## gaseous tBuI, name: tert-butyl iodide
ωB97M-V//ωB97X-D3(BJ) results
change in cation energy upon geometry optimization from the neutral structure: -0.15 eV

## gaseous AlMe(NHMe), name: methyl(methylamido)aluminium
ωB97M-V//ωB97X-D3(BJ) results
change in cation energy upon geometry optimization from the neutral structure: -0.90 eV
E(anion, optimized) − E(anion, neutral geometry): -0.30 eV

## gaseous ZnMe(CH2SiMe3), name: methyl(trimethylsilylmethyl)zinc
ωB97M-V//ωB97X-D3(BJ) results
change in cation energy upon geometry optimization from the neutral structure: -0.52 eV

## gaseous CF3CF=CH2, name: 2,3,3,3-tetrafluoropropene
ωB97M-V//ωB97X-D3(BJ) results
change in cation energy upon geometry optimization from the neutral structure: -0.43 eV

## gaseous SiMe3(CH2Ph), name: (benzyl)trimethylsilane
ωB97M-V//ωB97X-D3(BJ) results
change in cation energy upon geometry optimization from the neutral structure: -0.40 eV

## gaseous Ir(acac)(chd), name: (acetylacetonato)(1,3-cyclohexadiene)iridium
ωB97M-V//ωB97X-D3(BJ) results
change in cation energy upon geometry optimization from the neutral structure: -0.20 eV

## gaseous CoH2Cl, name: chlorodihydridocobalt
ωB97M-V//ωB97X-D3(BJ) results
remark: a ground state's spin is unsure; a species has a lower, rearranged form; spin-contaminated
positive-ion energy change on relaxing from the neutral's geometry (ion undergoes rearrangement): -2.67 eV

## gaseous GaMe2(OMe), name: methoxodimethylgallium
ωB97M-V//ωB97X-D3(BJ) results
change in cation energy upon geometry optimization from the neutral structure: -0.83 eV

## gaseous H2O, name: water
ωB97M-V//ωB97X-D3(BJ) results
change in cation energy upon geometry optimization from the neutral structure: -0.10 eV

## gaseous Al(nPr)Cl, name: chloro(propyl)aluminium
ωB97M-V//ωB97X-D3(BJ) results
change in cation energy upon geometry optimization from the neutral structure: -1.00 eV
E(anion, optimized) − E(anion, neutral geometry): -0.42 eV

## gaseous VEtCl3, name: trichloro(ethyl)vanadium
ωB97M-V//ωB97X-D3(BJ) results
change in cation energy upon geometry optimization from the neutral structure: -0.26 eV
E(anion, optimized) − E(anion, neutral geometry): -0.50 eV

## gaseous InBr3(OMe2), name: tribromo(dimethyl ether)indium
ωB97M-V//ωB97X-D3(BJ) results
change in cation energy upon geometry optimization from the neutral structure: -0.91 eV
E_anion(relaxed, weakly bound fragments) − E_anion(neutral geometry): -1.24 eV

## gaseous InCl2(OH2), name: aquadichloroindium
ωB97M-V//ωB97X-D3(BJ) results
change in cation energy upon geometry optimization from the neutral structure: -1.37 eV
E(anion, optimized) − E(anion, neutral geometry): -0.92 eV

## gaseous GaMe(NHtBu), name: (tert-butylamido)(methyl)gallium
ωB97M-V//ωB97X-D3(BJ) results
change in cation energy upon geometry optimization from the neutral structure: -1.41 eV
E(anion, optimized) − E(anion, neutral geometry): -0.43 eV

## gaseous HfFCl, name: chlorofluorohafnium
ωB97M-V//ωB97X-D3(BJ) results
change in cation energy upon geometry optimization from the neutral structure: -0.41 eV
E(anion, optimized) − E(anion, neutral geometry): -0.18 eV

## gaseous Ni(CO)2(NCMe), name: (acetonitrile)dicarbonylnickel
ωB97M-V//ωB97X-D3(BJ) results
change in cation energy upon geometry optimization from the neutral structure: -0.54 eV

## gaseous TiBr4, name: titanium tetrabromide
ωB97M-V//ωB97X-D3(BJ) results
change in cation energy upon geometry optimization from the neutral structure: -0.43 eV
E(anion, optimized) − E(anion, neutral geometry): -0.48 eV

## gaseous SiH3(NMe2), name: (dimethylamino)silane
ωB97M-V//ωB97X-D3(BJ) results
change in cation energy upon geometry optimization from the neutral structure: -0.44 eV

## gaseous AlClBr2, name: dibromochloroaluminium
ωB97M-V//ωB97X-D3(BJ) results
change in cation energy upon geometry optimization from the neutral structure: -0.56 eV
E(anion, optimized) − E(anion, neutral geometry): -1.18 eV

## gaseous SbS2, name: antimony disulfide
ωB97M-V//ωB97X-D3(BJ) results
remark: spin-contaminated
positive-ion energy change on relaxing from the neutral's geometry (ion undergoes rearrangement): -1.85 eV

## gaseous ZrCl(OH)3, name: chlorotrihydroxozirconium
ωB97M-V//ωB97X-D3(BJ) results
remark: a structure keeps a stray imaginary mode
change in cation energy upon geometry optimization from the neutral structure: -0.68 eV

## gaseous [AlBr3]2, name: aluminium tribromide dimer
ωB97M-V//ωB97X-D3(BJ) results
change in cation energy upon geometry optimization from the neutral structure: -1.19 eV
ΔE for anion relaxation from the neutral geometry to a rearranged structure: -1.53 eV

## gaseous BH2F, name: fluoroborane
ωB97M-V//ωB97X-D3(BJ) results
change in cation energy upon geometry optimization from the neutral structure: -0.58 eV

## gaseous SeH(OiPr), name: hydrido(isopropoxo)selenium
ωB97M-V//ωB97X-D3(BJ) results
remark: the ion is at best metastable
change in cation energy upon geometry optimization from the neutral structure: -0.63 eV

## gaseous TiF(OH)2, name: fluorodihydroxotitanium
ωB97M-V//ωB97X-D3(BJ) results
change in cation energy upon geometry optimization from the neutral structure: -0.38 eV
E(anion, optimized) − E(anion, neutral geometry): -0.19 eV

## gaseous BiBr2, name: bismuth dibromide
ωB97M-V//ωB97X-D3(BJ) results
change in cation energy upon geometry optimization from the neutral structure: -0.09 eV
E(anion, optimized) − E(anion, neutral geometry): -0.37 eV

## gaseous c-C5H10, name: cyclopentane
ωB97M-V//ωB97X-D3(BJ) results
change in cation energy upon geometry optimization from the neutral structure: -0.86 eV

## gaseous Ti(NEtMe)3, name: tris(ethylmethylamido)titanium
ωB97M-V//ωB97X-D3(BJ) results
positive-ion energy change on relaxing from the neutral's geometry (ion undergoes rearrangement): -0.64 eV

## gaseous RhCp(C4H6), name: (butadiene)(cyclopentadienyl)rhodium
ωB97M-V//ωB97X-D3(BJ) results
change in cation energy upon geometry optimization from the neutral structure: -0.50 eV

## gaseous IrBr(CO), name: bromo(carbonyl)iridium
ωB97M-V//ωB97X-D3(BJ) results
change in cation energy upon geometry optimization from the neutral structure: -0.66 eV
E(anion, optimized) − E(anion, neutral geometry): -0.13 eV

## gaseous ZrEt, name: ethylzirconium
ωB97M-V//ωB97X-D3(BJ) results
remark: a ground state's spin is unsure
positive-ion energy change on relaxing from the neutral's geometry (ion undergoes rearrangement): -0.34 eV
E(anion, optimized) − E(anion, neutral geometry): -0.07 eV

## gaseous Zr(NEt2)4, name: tetrakis(diethylamido)zirconium
ωB97M-V//ωB97X-D3(BJ) results
change in cation energy upon geometry optimization from the neutral structure: -0.55 eV